Computed values

CuCa₂O₃ [Immm, No. 71], (010) face, 7.6 Å film / revPBE / valence band maximum below the vacuum level 3.57 eV
Ti₅C₂N₃ [R3̄m, No. 166], neutral Oᵢ defect, 40-atom cell, from the pure elements / DFT (PBE) (remark: doubtful: it includes the strain energy of another functional's geometry) / formation energy E_f 2.92 eV